At the r2SCAN level, the (001) facet of orthorhombic MoFe2B4 [Immm] (6.3-Å-thick slab) shows a net magnetization of 0.6 μB/atom.
According to SevenNet-l3i5+D3(BJ) (machine-learned potential), K2AgAuO4 [P-1] (remark: doubtful: the cell and its end members may not have kept one structure) has an energy of mixing ΔE_mix (reference states: KAgO2 and KAuO2, both in space group P21/c) of -15.01 meV atom⁻¹.
According to PET-OMAD-S+D3(BJ) (machine-learned potential), an isolated sheet of monoclinic ScBiSb2Te6 [Pm] (1-layer-thick film) has a ΔE_f of -0.3 eV atom⁻¹.
According to r2SCAN, the (010) surface of TaNbP2 [Pmm2] (14.9 Å film) has a workfunction of 4.7 eV.